Task: estimate the transition-state theory with Eckart tunneling on ωB97M-V//ωB97X-D3(BJ) result for the gas-phase oxidative addition RhCp(CO) + CH3CH2I → Rh(C2H5)CpI(CO) (remark: this method missed its lab check on rates; overstated, as the saddle lies below the reactants; may be far slower at low pressure; backside and radical paths weren't searched).
Answer: log10 of the fraction of collisions leading to reaction at 100 °C (high-pressure limit) -4.3, log10 of the fraction of collisions leading to reaction at 200 °C (high-pressure limit) -4.7, log10 of the fraction of collisions leading to reaction at 300 °C (high-pressure limit) -4.9 and log10 of the fraction of collisions leading to reaction at 400 °C (high-pressure limit) -5.0

Task: estimate the rev-vdW-DF2 result for bond cleavage in adsorbed SiCl2N(C(CH3)(NCH(CH3)2))(CH(CH3)2) yielding the adsorbates iPr-amd and SiCl2 on silicon-terminated CoSi2(111) (iPr-amd: N,N'-diisopropylacetamidinate).
Answer: length of the breaking N-Si bond in the transition state 2.51 angstrom, abs(ν_imag) at the TS, rigid slab 110 cm-1, net atomic Bader charges summed over the adsorbate in the transition state -0.53 e and zero-point energy contribution to the forward activation barrier -0.03 eV

Q: What does HSE06 on r²SCAN geometries give for an O atom (bonded to 1 In, 2 Ga and 1 Zn at 1.84 to 2.34 Å) in a-InGaZnO4 (cooling rate 3 K/ps) (defect-free, quenched sample 7) (remark: such values missed their lab check; a learned potential made the glass)?
A: The nuclear quadrupole coupling constant C_Q of ¹⁷O is 4.39 MHz.

Task: estimate the optB88-vdW//rev-vdW-DF2 result for BHBr2(ads) → BBr2(ads) + H(ads) on the Mo(110) surface (remark: the same calculation in rev-vdW-DF2 missed its lab check; only an estimate, as no saddle converged; a reactant or product has no intact minimum; further bonds break past the saddle).
Answer: Ea from the adsorbed reactant 0.55 eV and transition-state level on the energy profile, with the gas-phase reactant as zero -2.14 eV

Q: What does HSE06 give for H_i in the interfacial region of Si4O5N2 on Si(001) (1.9 Å into the amorphous Si4O5N2 from interface 2, bonded to 1 N at charge +1, bonded to 1 Si at charge -1) (remark: one site in one model; a metastable level; its depth differs with its charge; this method missed its lab check)?
A: The 0/-1 CTL with respect to the VBM of Si is 0.75 eV, the (0/-1) charge transition level below the CBM of Si is 0.38 eV, the (0/-1) charge transition level above the a-Si4O5N2 VBM is 3.02 eV and the (0/-1) charge transition level below the CBM of amorphous Si4O5N2 is 2.98 eV.

Task: estimate the scalar-relativistic r²SCAN result for the titanium–indium neutral-atom pair in isolation (lowest electronic state found, positive if the In end is positive).
Answer: dipole moment function μ(R) at R = 1.2 Å -1.47 D, dipole moment function μ(R) at R = 1.3 Å -1.86 D, dipole moment function μ(R) at R = 1.4 Å -2.03 D, dipole moment function μ(R) at R = 1.5 Å -2.00 D, dipole moment function μ(R) at R = 1.6 Å -2.48 D and dipole moment function μ(R) at R = 1.8 Å -1.54 D

Task: estimate the transition-state theory on r²SCAN+rVV10 result for the reaction Mo(NMe2)4 → Mo(NMe2)3* + NMe2* (Mo(NMe2)4 = tetrakis(dimethylamido)molybdenum) at a full inhibitor layer of aniline (bound by aniline → C6H6N* + ½ H2; 2.0 per nm²), less one molecule per cell, on bare W(110) (1.48 nm² cell, gas at 10 Pa) (remark: not checked against measurements; with estimated vibrations).
Answer: log10 of the site-normalised net rate (s⁻¹) at 150 °C, parallel reactions not considered 4.2, log10 of the site-normalised net rate (s⁻¹) at 250 °C, parallel reactions not considered 4.1 and log10 of the site-normalised net rate (s⁻¹) at 350 °C, parallel reactions not considered 4.1

Q: What does PBEsol give for tetragonal (P42/nmc) ZrO2:Ga with Ga at a cation-site fraction of 6.25% and compensating V_O at an O-site fraction of 1.56% (clamped to the polar phase's (001) plane at -1% biaxial strain, in its own lowest orientation, one quasi-random Zr30Ga2O63 cell) (remark: not checked against measurements)?
A: The shortest cell edge in the pseudocubic setting is 4.991 angstrom, the second-longest pseudocubic lattice parameter is 5.077 angstrom and the longest pseudocubic lattice parameter is 5.195 angstrom.

Task: estimate the DD-PBE0 on HSE06 geometries result for a vacancy of La in hexagonal La2O3 [P-3m1] (charge -2, spin 1/2, about Cs symmetry, nucleus: La with 7 O at 2.30 to 2.96 Å, 2.86 Å from the atom with the most spin, mean of 2 alike) (remark: this charge is never the stable one; the state is in doubt; the isotropic part lacks core polarization).
Answer: isotropic hyperfine constant a_iso of ¹³⁹La -24.3 MHz and axial component T of the ¹³⁹La A-tensor (A∥ = a_iso + 2T) -2.11 MHz

Task: estimate the r2SCAN result for Ca replacing Zr at the I2 fault, (0001) plane, in Zr [No. 194] (remark: not checked against measurements; the reference site may not be converged).
Answer: segregation energy at the site closest to the fault plane (negative = bound) 0.018 eV and segregation energy at the lowest-energy site near the fault (negative = bound) -0.009 eV

Q: What does harmonic transition-state theory on r²SCAN+rVV10//rev-vdW-DF2 give for the reaction Ir(EtCp)(cod)* → Ir(cyclo[CCH2CH2CHCHCH2CH2CH])(EtCp)* + H* on Ir(111) precovered with 5.0 O per nm² (1.61 nm² cell, cod: 1,5-cyclooctadiene) (remark: the same calculation in rev-vdW-DF2 missed its lab check on clean surfaces' barriers; the barrier may be too high, as the path starts above the reactants' lowest state; may be too fast, as any rise to the separated fragments isn't counted)?
A: The log10 of the forward rate constant in s⁻¹ at 200 °C is 6.3, the log10 of the forward rate constant in s⁻¹ at 300 °C is 7.5 and the log10 of the forward rate constant in s⁻¹ at 400 °C is 8.4.

Task: estimate the rev-vdW-DF2 result for the reaction AlH(N(CH3)3)* → Al(N(CH3)3)* + H* on Al-terminated RuAl(100) (remark: this method missed its lab check).
Answer: Ea from the adsorbed reactant 0.92 eV